First-principles data

Formula & Symmetry & System & Method & E(ε) − E(0) [meV atom⁻¹] & Average of the two in-plane principal stresses (tension taken as positive) [GPa] \\
\hline
Si$_2$GeSn & P$\bar{4}$m2 & +0.75% biaxial strain in the (001) plane & DFT-PBE & 0.920 & 0.847 \\